ωB97M-V/SMD//B3LYP-D4 gives the aqueous-phase peroxyacetic acid oxidation of the Si-H bond in a Si(GeH₃)₃-H cluster representing SiGe (3 extra explicit H2O, [etchant] = 1 M, multistep oxidation, not the lowest path found) (remark: this method missed its lab check) a Gibbs free energy barrier at 25 °C (largest rise from the reactants or any preceding minimum) of 145.5 kJ mol⁻¹. PBE0-D3(BJ)/SMD//B3LYP-D4 gives H₃PO₄ cleavage of the Si-O bond in Si(CH₂CH₂CF₃)(OH)₂-OSiH₃, a cluster model of a low-k film or silane monolayer, in aqueous solution (3 additional explicit water molecules, 1 M etchant, associative mechanism) (remark: this method missed its lab check; a lower path may exist) a Gibbs free energy barrier at 25 °C (largest rise from the reactants or any preceding minimum) of 77.7 kJ mol⁻¹ and a log10(k_Eyring/s⁻¹) per bond at 25 °C with 1 mol/L etchant of -0.8. LC-ωPBE-D3(BJ)/SMD//B3LYP-D4 gives the aqueous cleavage of the Si-N bond of Si(OH)3-NHSi(NH2)3 (a cluster model of silicon nitride) by H3PO4 (3 further explicit waters, etchant at 1 mol/L, associative path) (remark: this method missed its lab check; ωB97M-V's Si-N barriers are far below those from measured etch rates) a Gibbs free energy barrier at 25 °C (largest rise from the reactants or any preceding minimum) of 51.2 kJ mol⁻¹ and a log10(k_Eyring/s⁻¹) per bond at 25 °C with 1 mol/L etchant of 3.8. LC-ωPBE-D3(BJ)/SMD//B3LYP-D4 predicts that the reaction of H₂O₂ with Ga(OH)F(H₂O)–OGa(OH)₂(H₂O) (model compound for Ga₂O₃) in water that cleaves the Ga–O linkage but not the reagent's O–O bond (3 additional explicit H₂O, etchant at 1 mol L⁻¹, path starting with binding of the new group at the metal center) (remark: this method missed its lab check; the metal has fewer neighbors than in many solids, so may react far more easily than its film; the metal may hold too few waters; ωB97M-V's barriers on metals are below measured ones; forms with a further bridge, which can be much lower, were left out) has a Gibbs free energy barrier at 25 °C (largest rise from the reactants or any preceding minimum) of 37.9 kJ mol⁻¹ and a log10(k_Eyring/s⁻¹) per bond at 25 °C with 1 mol/L etchant of 6.1. ωB97M-V/SMD//B3LYP-D4 gives the rupture by HF in an aqueous medium of the silicon-silicon bond in the Si(OH)₃-Si(GeH₃)₃ cluster used to model SiGe (3 additional explicit water molecules, 1 M etchant, associative mechanism) (remark: this method missed its lab check) a Gibbs free energy barrier at 25 °C (largest rise from the reactants or any preceding minimum) of 58.7 kJ mol⁻¹, a log10(k_Eyring/s⁻¹) per bond at 25 °C with 1 mol/L etchant of 2.5 and a base-10 logarithm of the second-order rate constant per bond in L/(mol·s) from the Eyring equation at 25 °C and infinite dilution of 2.5. LC-ωPBE-D3(BJ)/SMD//B3LYP-D4 gives Ge–O bond scission in Ge(OH)₃-OGe(OH)₃, a molecular model of GeO₂, via acidic hydrolysis with H₃O⁺ in water (4 additional explicit water molecules, 1 M etchant, associative mechanism) (remark: this method missed its lab check; probably too high, as the hydronium must stay beside the bond) a Gibbs free energy barrier at 25 °C (largest rise from the reactants or any preceding minimum) of 50.5 kJ mol⁻¹ and a log10(k_Eyring/s⁻¹) per bond at 25 °C with 1 mol/L etchant of 3.9. ωB97M-V/C-PCM//B3LYP-D4 gives aqueous Si–N bond cleavage in Si(NH₂)F₂-NHSiH₃ (Si3N4 cluster model) by H2O with the assistance of NH₃ (3 additional explicit water molecules, 1 M etchant, associative mechanism) (remark: this method missed its lab check; ωB97M-V's Si-N barriers are far below those from measured etch rates) a Gibbs free energy barrier at 25 °C (largest rise from the reactants or any preceding minimum) of 49.3 kJ mol⁻¹ and a log10(k_Eyring/s⁻¹) per bond at 25 °C with 1 mol/L etchant of 4.2. ωB97M-V/SMD//B3LYP-D4 gives the aqueous-phase HCl attack that cleaves the In–O bond of the In-silicate model cluster In(OH)₂(H₂O)-OSi(OH)₃ (explicit solvation by 3 further H2O, 1 mol/L etchant with its constituents already together, a pathway other than the lowest identified, initiated by coordination of the new group to the metal) (remark: this method missed its lab check; the metal has fewer neighbors than in many solids, so may react far more easily than its film; the metal may hold too few waters; ωB97M-V's barriers on metals are below measured ones; forms with a further bridge, which can be much lower, were left out) a Gibbs free energy barrier at 25 °C (largest rise from the reactants or any preceding minimum) of 38.2 kJ mol⁻¹. PBE0-D3(BJ)/SMD//B3LYP-D4 gives the reaction Ge(GeH₃)(OH)F-GeH₃ + HF₂⁻ (Ge-Ge cleavage, aqueous, Ge cluster model) (3 additional explicit water molecules, 1 M etchant, associative mechanism) (remark: this method missed its lab check; ωB97M-V's barriers for Ge and SiGe are far above those from measured etch rates) a Gibbs free energy barrier at 25 °C (largest rise from the reactants or any preceding minimum) of 125.6 kJ mol⁻¹ and a log10(k_Eyring/s⁻¹) per bond at 25 °C with 1 mol/L etchant of -9.2. PBE0-D3(BJ)/SMD//B3LYP-D4 predicts that the oxidation of the Si–Si bond in the silicon cluster model SiH₂(OH)-SiF₃ by HO₂⁻ in aqueous solution (3 extra explicit H2O, [etchant] = 1 M, multistep oxidation pathway) (remark: this method missed its lab check; counts from a minimum that may not be reached) has a largest free energy barrier at 25 °C measured from the reactants or any preceding on- or off-pathway minimum of 52.0 kJ mol⁻¹ and a log10(k_Eyring/s⁻¹) per bond at 25 °C with 1 mol/L etchant of 3.7. r2SCAN-D4/SMD//B3LYP-D4 gives the reaction of H₂O₂ with YF₂(H₂O)–OY(OH)₂(H₂O) (model compound for Y₂O₃) in water that cleaves the Y–O linkage but not the reagent's O–O bond (3 additional explicit water molecules, 1 M etchant, alternative to the lowest pathway found, incoming group binds to the metal first) (remark: this method missed its lab check; the metal has fewer neighbors than in many solids, so may react far more easily than its film; the metal may hold too few waters; ωB97M-V's barriers on metals are below measured ones; forms with a further bridge, which can be much lower, were left out) a Gibbs free energy barrier at 25 °C (largest rise from the reactants or any preceding minimum) of 39.8 kJ mol⁻¹. LC-ωPBE-D3(BJ)/SMD//B3LYP-D4 predicts that Si–N bond scission in SiF₃-N(CH₃)₂, a molecular model of SiCN, via acidic hydrolysis with H₃O⁺ in water (1 M etchant, 3 more waters treated explicitly, associative channel, distinct from the lowest-lying path found) (remark: this method missed its lab check; ωB97M-V's Si-N barriers are far below those from measured etch rates) has a Gibbs free energy barrier at 25 °C (largest rise from the reactants or any preceding minimum) of 63.3 kJ mol⁻¹.